DFT results

DFT-r2SCAN run on stishovite (SiO2) (space group P42/mnm), temperature: 600 finished: lattice thermal conductivity along c at 600 K by the Boltzmann equation in r2SCAN = 50.95 W/(m K)
DFT-r2SCAN run on monoclinic La2ThGeNb2O12 (space group C2/c, No. 15), temperature: 600 finished: lattice thermal conductivity along c at 600 K by the Boltzmann equation in r2SCAN = 1.42 W/(m K)